Relaxed structures from a DFT study of AlCl3 adsorbed on Al/Rh-terminated RhAl(110) precovered with 15.8 Al per nm²

They can include metastable forms and reference structures, such as a clean host or a free molecule. Learned potentials proposed many of the starting structures, and made any amorphous part.

A slab (Al49Cl3Rh32), relaxed in rev-vdW-DF2 with the first 32 atoms held:
84
Lattice="10.3569 0 0 -3.4523 9.7646 0 0 0 25" pbc="T T F"
Rh 0.863 1.221 6
Al 3.452 1.221 6
Rh 6.042 1.221 6
Al 8.631 1.221 6
Al 0 3.662 6
Rh 2.589 3.662 6
Al 5.178 3.662 6
Rh 7.768 3.662 6
Rh -0.863 6.103 6
Al 1.726 6.103 6
Rh 4.315 6.103 6
Al 6.905 6.103 6
Al -1.726 8.544 6
Rh 0.863 8.544 6
Al 3.452 8.544 6
Rh 6.042 8.544 6
Al 0 0 8.114
Rh 2.589 0 8.114
Al 5.178 0 8.114
Rh 7.768 0 8.114
Rh -0.863 2.441 8.114
Al 1.726 2.441 8.114
Rh 4.315 2.441 8.114
Al 6.905 2.441 8.114
Al -1.726 4.882 8.114
Rh 0.863 4.882 8.114
Al 3.452 4.882 8.114
Rh 6.042 4.882 8.114
Rh -2.589 7.324 8.114
Al 0 7.324 8.114
Rh 2.589 7.324 8.114
Al 5.179 7.324 8.114
Rh 0.864 1.219 10.187
Al 3.46 1.232 10.216
Rh 6.04 1.233 10.219
Al 8.626 1.206 10.227
Al 0.013 3.665 10.239
Rh 2.578 3.678 10.23
Rh 7.767 3.666 10.217
Rh -0.863 6.094 10.232
Rh 4.319 6.103 10.232
Al -1.732 8.522 10.231
Rh 0.875 8.533 10.194
Rh 6.033 8.541 10.227
Al 5.184 3.668 10.258
Al 1.729 6.103 10.258
Al 6.908 6.098 10.262
Al 3.455 8.546 10.252
Rh 2.592 0.002 12.282
Rh -0.854 2.416 12.322
Al 1.735 2.395 12.322
Al 6.936 2.438 12.324
Al -1.699 4.842 12.318
Al 3.48 4.883 12.321
Al 0.024 7.322 12.296
Al 5.208 7.307 12.314
Al -3.399 9.74 12.301
Al 1.732 9.76 12.281
Rh 7.749 0.029 12.447
Rh 4.278 2.465 12.408
Rh 2.571 7.352 12.419
Rh 0.852 4.882 12.504
Rh 6.048 4.884 12.458
Rh 7.764 7.317 12.455
Al 3.73 0.923 14.432
Al 0.169 3.317 14.441
Al -1.275 8.432 14.445
Al 9.108 0.922 14.493
Al 5.568 3.293 14.525
Al 3.958 8.193 14.548
Al 2.289 5.856 14.589
Al 7.478 5.528 14.666
Al 6.456 0.801 14.856
Al 2.956 3.347 14.946
Al 4.924 5.764 14.949
Al -0.274 5.975 14.894
Al 6.575 8.064 14.892
Al 1.372 8.263 14.869
Al 1.277 0.93 15.511
Al 7.999 3.03 15.608
Al 0.272 3.593 17.034
Cl 1.042 1.524 17.78
Cl 8.467 3.362 17.882
Cl 1.219 4.996 18.326

A slab (Al49Cl3Rh32), relaxed in rev-vdW-DF2 with the first 32 atoms held:
84
Lattice="10.3569 0 0 -3.4523 9.7646 0 0 0 25" pbc="T T F"
Rh 0.863 1.221 6
Al 3.452 1.221 6
Rh 6.042 1.221 6
Al 8.631 1.221 6
Al 0 3.662 6
Rh 2.589 3.662 6
Al 5.178 3.662 6
Rh 7.768 3.662 6
Rh -0.863 6.103 6
Al 1.726 6.103 6
Rh 4.315 6.103 6
Al 6.905 6.103 6
Al -1.726 8.544 6
Rh 0.863 8.544 6
Al 3.452 8.544 6
Rh 6.042 8.544 6
Al 0 0 8.114
Rh 2.589 0 8.114
Al 5.178 0 8.114
Rh 7.768 0 8.114
Rh -0.863 2.441 8.114
Al 1.726 2.441 8.114
Rh 4.315 2.441 8.114
Al 6.905 2.441 8.114
Al -1.726 4.882 8.114
Rh 0.863 4.882 8.114
Al 3.452 4.882 8.114
Rh 6.042 4.882 8.114
Rh -2.589 7.324 8.114
Al 0 7.324 8.114
Rh 2.589 7.324 8.114
Al 5.179 7.324 8.114
Rh 0.863 1.216 10.204
Al 3.449 1.223 10.23
Rh 6.043 1.227 10.214
Al 8.628 1.211 10.235
Al 0.009 3.656 10.219
Rh 2.593 3.664 10.204
Rh 7.766 3.666 10.216
Rh -0.868 6.103 10.216
Al 1.734 6.109 10.235
Rh 4.318 6.108 10.232
Rh 0.858 8.541 10.213
Rh 6.038 8.54 10.232
Al 5.188 3.669 10.253
Al 6.909 6.1 10.263
Al -1.729 8.533 10.253
Al 3.451 8.545 10.251
Al 5.179 -0.001 12.275
Al 1.737 2.433 12.341
Al 6.937 2.439 12.318
Al -1.695 4.86 12.303
Al 3.484 4.864 12.306
Al 0.013 7.293 12.318
Al 5.206 7.304 12.309
Al -3.424 9.741 12.306
Rh 2.565 0.022 12.374
Rh 7.74 0.024 12.441
Rh -0.849 2.435 12.354
Rh 4.286 2.457 12.374
Rh 0.873 4.87 12.354
Rh 2.558 7.342 12.441
Rh 6.05 4.882 12.463
Rh -2.586 7.316 12.463
Al 0.053 3.624 14.429
Al 9.077 0.947 14.488
Al 3.828 0.955 14.461
Al 5.535 3.278 14.507
Al 2.132 5.775 14.487
Al -1.246 8.338 14.506
Al 3.983 8.168 14.557
Al 7.619 5.597 14.689
Al 6.483 0.78 14.834
Al 1.426 8.276 14.835
Al 4.937 5.75 14.873
Al 6.582 8.074 14.873
Al 1.286 0.994 15.047
Al 2.946 3.341 15.042
Al 7.929 3.016 15.607
Al -0.202 6.167 15.606
Al 0.093 3.597 17.054
Cl 8.404 2.963 17.924
Cl 0.01 5.737 17.924
Cl 1.584 2.54 18.17

A slab (Al49Cl3Rh32), relaxed in rev-vdW-DF2 with the first 32 atoms held:
84
Lattice="10.3569 0 0 -3.4523 9.7646 0 0 0 25" pbc="T T F"
Rh 0.863 1.221 6
Al 3.452 1.221 6
Rh 6.042 1.221 6
Al 8.631 1.221 6
Al 0 3.662 6
Rh 2.589 3.662 6
Al 5.178 3.662 6
Rh 7.768 3.662 6
Rh -0.863 6.103 6
Al 1.726 6.103 6
Rh 4.315 6.103 6
Al 6.905 6.103 6
Al -1.726 8.544 6
Rh 0.863 8.544 6
Al 3.452 8.544 6
Rh 6.042 8.544 6
Al 0 0 8.114
Rh 2.589 0 8.114
Al 5.178 0 8.114
Rh 7.768 0 8.114
Rh -0.863 2.441 8.114
Al 1.726 2.441 8.114
Rh 4.315 2.441 8.114
Al 6.905 2.441 8.114
Al -1.726 4.882 8.114
Rh 0.863 4.882 8.114
Al 3.452 4.882 8.114
Rh 6.042 4.882 8.114
Rh -2.589 7.324 8.114
Al 0 7.324 8.114
Rh 2.589 7.324 8.114
Al 5.179 7.324 8.114
Rh 0.835 1.229 10.205
Al 3.445 1.224 10.21
Rh 6.044 1.22 10.219
Rh 2.582 3.673 10.204
Al 5.191 3.671 10.244
Rh 7.779 3.658 10.226
Rh -0.86 6.1 10.236
Al 1.722 6.09 10.217
Rh 4.333 6.094 10.2
Al -1.738 8.536 10.242
Rh 0.86 8.541 10.184
Rh 6.044 8.544 10.234
Al 3.464 8.562 10.235
Al 8.62 1.222 10.285
Al -0.007 3.659 10.265
Al 6.914 6.101 10.278
Rh 2.58 0.022 12.302
Al 10.317 0.033 12.317
Al 1.706 2.43 12.289
Al 6.9 2.419 12.322
Rh 4.283 2.457 12.327
Al 3.506 4.91 12.348
Al 8.621 4.907 12.33
Rh 2.589 7.311 12.277
Al 5.195 7.287 12.292
Al 0.007 7.379 12.318
Al 1.687 9.734 12.328
Rh 0.914 4.877 12.432
Rh 6.06 4.854 12.427
Rh -0.868 2.469 12.476
Rh -2.565 7.357 12.479
Rh 4.265 9.743 12.476
Al 3.432 1.22 14.424
Al 1.599 6.313 14.392
Al 5.268 3.187 14.535
Al 3.667 7.953 14.489
Al -1.984 9.204 14.586
Al 2.47 3.731 14.715
Al -0.315 4.325 14.666
Al 6.259 0.64 14.834
Al 0.509 1.895 14.827
Al -1.26 6.759 14.797
Al 6.402 7.336 14.795
Al 8.975 0.019 14.92
Al 8.175 2.473 14.879
Al 7.188 4.892 14.899
Al 0.678 8.653 15.45
Al 4.456 5.523 15.459
Al 1.625 6.015 16.97
Cl 1.021 8.117 17.741
Cl 3.766 5.814 17.759
Cl 0.456 4.703 18.184

A slab (Al49Cl3Rh32), relaxed in rev-vdW-DF2 with the first 32 atoms held:
84
Lattice="10.3569 0 0 -3.4523 9.7646 0 0 0 25" pbc="T T F"
Rh 0.863 1.221 6
Al 3.452 1.221 6
Rh 6.042 1.221 6
Al 8.631 1.221 6
Al 0 3.662 6
Rh 2.589 3.662 6
Al 5.178 3.662 6
Rh 7.768 3.662 6
Rh -0.863 6.103 6
Al 1.726 6.103 6
Rh 4.315 6.103 6
Al 6.905 6.103 6
Al -1.726 8.544 6
Rh 0.863 8.544 6
Al 3.452 8.544 6
Rh 6.042 8.544 6
Al 0 0 8.114
Rh 2.589 0 8.114
Al 5.178 0 8.114
Rh 7.768 0 8.114
Rh -0.863 2.441 8.114
Al 1.726 2.441 8.114
Rh 4.315 2.441 8.114
Al 6.905 2.441 8.114
Al -1.726 4.882 8.114
Rh 0.863 4.882 8.114
Al 3.452 4.882 8.114
Rh 6.042 4.882 8.114
Rh -2.589 7.324 8.114
Al 0 7.324 8.114
Rh 2.589 7.324 8.114
Al 5.179 7.324 8.114
Rh 0.854 1.228 10.232
Al 3.441 1.199 10.213
Rh 6.058 1.212 10.194
Rh 2.579 3.662 10.184
Al 5.186 3.675 10.231
Rh 7.758 3.674 10.24
Rh -0.892 6.116 10.215
Al 1.72 6.099 10.211
Rh 4.335 6.091 10.219
Rh 0.867 8.544 10.204
Al 3.47 8.548 10.236
Rh 6.057 8.542 10.225
Al 8.637 1.227 10.27
Al -0.019 3.662 10.255
Al 6.899 6.113 10.287
Al -1.729 8.548 10.271
Al -0.01 0.038 12.322
Al 5.219 0.004 12.346
Rh 4.303 2.414 12.26
Al 6.903 2.394 12.292
Al 1.71 2.491 12.316
Al 3.397 4.824 12.317
Rh 0.849 4.912 12.329
Al 8.586 4.926 12.325
Al 0 7.343 12.297
Rh 2.607 7.292 12.313
Al 5.192 7.325 12.332
Rh 2.639 0.004 12.413
Rh 4.329 9.739 12.399
Rh -0.874 2.484 12.488
Rh 5.977 4.862 12.522
Rh -2.591 7.36 12.49
Al 3.251 1.53 14.447
Al 5.292 3.212 14.402
Al 1.604 6.268 14.445
Al 3.402 8.29 14.48
Al -0.294 4.405 14.62
Al 4.386 5.762 14.746
Al -2.081 9.307 14.678
Al 0.444 1.962 14.826
Al 8.103 2.538 14.811
Al -1.259 6.859 14.806
Al 0.591 8.792 14.8
Al 8.885 0.095 14.864
Al 7.24 4.994 14.946
Al 6.415 7.431 14.932
Al 2.334 3.904 15.407
Al 6.061 0.826 15.484
Al 5.12 3.545 16.984
Cl 2.955 3.695 17.721
Cl 5.711 1.445 17.763
Cl 6.236 4.856 18.257

A slab (Al49Cl3Rh32), relaxed in rev-vdW-DF2 with the first 32 atoms held:
84
Lattice="10.3569 0 0 -3.4523 9.7646 0 0 0 25" pbc="T T F"
Rh 0.863 1.221 6
Al 3.452 1.221 6
Rh 6.042 1.221 6
Al 8.631 1.221 6
Al 0 3.662 6
Rh 2.589 3.662 6
Al 5.178 3.662 6
Rh 7.768 3.662 6
Rh -0.863 6.103 6
Al 1.726 6.103 6
Rh 4.315 6.103 6
Al 6.905 6.103 6
Al -1.726 8.544 6
Rh 0.863 8.544 6
Al 3.452 8.544 6
Rh 6.042 8.544 6
Al 0 0 8.114
Rh 2.589 0 8.114
Al 5.178 0 8.114
Rh 7.768 0 8.114
Rh -0.863 2.441 8.114
Al 1.726 2.441 8.114
Rh 4.315 2.441 8.114
Al 6.905 2.441 8.114
Al -1.726 4.882 8.114
Rh 0.863 4.882 8.114
Al 3.452 4.882 8.114
Rh 6.042 4.882 8.114
Rh -2.589 7.324 8.114
Al 0 7.324 8.114
Rh 2.589 7.324 8.114
Al 5.179 7.324 8.114
Rh 0.836 1.229 10.219
Al 3.442 1.214 10.21
Rh 6.053 1.212 10.206
Rh 2.593 3.663 10.2
Al 5.196 3.667 10.235
Rh 7.788 3.66 10.225
Rh -0.876 6.115 10.236
Al 1.715 6.082 10.216
Rh 4.331 6.095 10.195
Rh 0.853 8.54 10.188
Al 3.461 8.559 10.236
Rh 6.039 8.556 10.24
Al 8.624 1.227 10.283
Al 0 3.668 10.266
Al 6.912 6.11 10.273
Al -1.745 8.546 10.26
Rh 2.577 0.027 12.341
Rh 4.325 2.409 12.304
Al 6.911 2.428 12.308
Al 1.732 2.463 12.293
Al -1.739 4.923 12.326
Rh 2.574 7.29 12.273
Al 5.186 7.27 12.275
Al -0.012 7.369 12.328
Al 1.671 9.707 12.31
Al 10.292 0.046 12.357
Rh 6.057 4.85 12.4
Rh 0.91 4.886 12.411
Al 3.493 4.882 12.351
Rh -0.856 2.471 12.48
Rh -2.599 7.384 12.514
Rh 4.237 9.732 12.478
Al 3.345 1.367 14.443
Al 3.659 8.089 14.368
Al 5.174 3.338 14.476
Al 1.566 6.387 14.459
Al -1.996 9.249 14.647
Al -0.349 4.373 14.664
Al 6.13 0.812 14.752
Al 0.445 1.901 14.766
Al 8.162 2.448 14.805
Al 2.316 3.861 14.807
Al -1.278 6.797 14.841
Al 6.376 7.418 14.782
Al 7.174 4.934 14.878
Al 4.383 5.641 15.417
Al 0.606 8.755 15.382
Al 8.962 0.045 15.51
Al 3.328 8.174 16.91
Cl 3.921 6.16 17.776
Cl 1.32 8.615 17.799
Cl 4.818 9.478 17.971

A slab (Al48Rh32), relaxed in rev-vdW-DF2 with the first 32 atoms held:
80
Lattice="10.3569 0 0 -3.4523 9.7646 0 0 0 25" pbc="T T F"
Rh 0.863 1.221 6
Al 3.452 1.221 6
Rh 6.042 1.221 6
Al 8.631 1.221 6
Al 0 3.662 6
Rh 2.589 3.662 6
Al 5.178 3.662 6
Rh 7.768 3.662 6
Rh -0.863 6.103 6
Al 1.726 6.103 6
Rh 4.315 6.103 6
Al 6.905 6.103 6
Al -1.726 8.544 6
Rh 0.863 8.544 6
Al 3.452 8.544 6
Rh 6.042 8.544 6
Al 0 0 8.114
Rh 2.589 0 8.114
Al 5.178 0 8.114
Rh 7.768 0 8.114
Rh -0.863 2.441 8.114
Al 1.726 2.441 8.114
Rh 4.315 2.441 8.114
Al 6.905 2.441 8.114
Al -1.726 4.882 8.114
Rh 0.863 4.882 8.114
Al 3.452 4.882 8.114
Rh 6.042 4.882 8.114
Rh -2.589 7.324 8.114
Al 0 7.324 8.114
Rh 2.589 7.324 8.114
Al 5.179 7.324 8.114
Rh 0.862 1.221 10.215
Al 3.457 1.218 10.247
Rh 6.04 1.221 10.215
Al 8.635 1.217 10.247
Al 0.004 3.659 10.247
Rh 2.588 3.662 10.215
Al 5.183 3.659 10.247
Rh 7.767 3.662 10.215
Rh -0.864 6.104 10.215
Al 1.73 6.1 10.247
Rh 4.314 6.104 10.214
Al 6.909 6.1 10.247
Al -1.722 8.541 10.247
Rh 0.862 8.544 10.215
Al 3.456 8.541 10.247
Rh 6.041 8.544 10.215
Al 1.759 2.418 12.297
Al 6.937 2.417 12.297
Al -1.693 4.859 12.297
Al 3.485 4.859 12.298
Al 0.033 7.3 12.298
Al 5.211 7.3 12.298
Al -3.419 9.741 12.298
Al 1.759 9.741 12.298
Rh 2.584 0.005 12.416
Rh 7.761 0.003 12.415
Rh 4.31 2.446 12.415
Rh 9.487 2.445 12.416
Rh 0.857 4.886 12.415
Rh 6.036 4.887 12.415
Rh 2.583 7.327 12.415
Rh 7.762 7.328 12.415
Al 3.995 0.839 14.535
Al 9.172 0.837 14.536
Al 0.54 3.279 14.536
Al 5.718 3.28 14.533
Al 2.267 5.72 14.535
Al 7.446 5.721 14.534
Al -1.185 8.162 14.534
Al 3.992 8.161 14.534
Al 1.444 0.812 14.912
Al 6.621 0.812 14.914
Al 3.168 3.253 14.913
Al 8.345 3.251 14.909
Al -0.285 5.692 14.912
Al 4.895 5.695 14.915
Al 1.441 8.134 14.912
Al 6.621 8.135 14.914
